First-principles data

Calculations on V8Ga (space group #139) with DFT (r2SCAN) yield a Vzz at the Ga nucleus of 3.03 ×10²¹ V/m², an EFG asymmetry (Ga) of 0.25, an absolute value of the nuclear quadrupole coupling constant of gallium of 12.5 MHz and a highest ν_NQR(Ga) of 6.33 MHz.
Calculations on Cu5O4(AsO4)2 (space group #2) with DFT (r2SCAN) yield a Vzz at the As nucleus of -8.11 ×10²¹ V/m², an EFG asymmetry (As) of 0.53, an absolute value of the nuclear quadrupole coupling constant of arsenic of 61.0 MHz and a highest ν_NQR(As) of 31.9 MHz.